Calculations on PdNiF6 in R-3 with LDA+U yield a largest atomic spin magnetic moment of 1.818 μB.